r2SCAN on HSE06 geometries gives C on Al's site in alpha-Al2O3 (space group R-3c) (charge +2, spin 1/2, about C1 symmetry) a net spin magnetization summed over all Al sites of -0.02 electrons, a net spin magnetization summed over all C sites of 0.00 electrons and a net spin magnetization summed over all O sites of 1.02 electrons.